Simulation summary

- NaTlB2Br8 [R-3]: r²SCAN r2SCAN gap without the coupling 4.90 eV